tantalum(V) oxide, slab cut parallel to the (010) plane, thickness ~13 Å, S replacing the outermost O atoms by r²SCAN → mean density of states in a window of roughly ±0.2 eV centred on EF 0.530 states/eV per atom